Compound & Symmetry & Theory & Remark & Result \\
\hline
wurtzite ZnTe & #186 & r2SCAN with spin–orbit coupling & - & intrinsic electrical conductivity divided by the relaxation time at 900 K 0.00014 ×10¹⁸ per Ω m s \\
P4 Sn1 & #14 & r2SCAN with spin–orbit coupling & The undoped crystal's own electrons and holes change the coefficient by 10 μV/K or more up to 10²⁰ per cm³ at 300 K, up to 10²⁰ at 600 K and up to 10²¹ at 900 K, and the second set's often at heavier doping and lower temperature too. Those values, of which some even have their sign reversed, hang on the overlap, and on giving electrons and holes the same relaxation time. r2SCAN can close a real gap. HSE06 gives these bands no gap & intrinsic electrical conductivity divided by the relaxation time at 300 K 38 ×10¹⁸ per Ω m s; intrinsic electrical conductivity divided by the relaxation time at 600 K 46 ×10¹⁸ per Ω m s; intrinsic electrical conductivity divided by the relaxation time at 900 K 56 ×10¹⁸ per Ω m s \\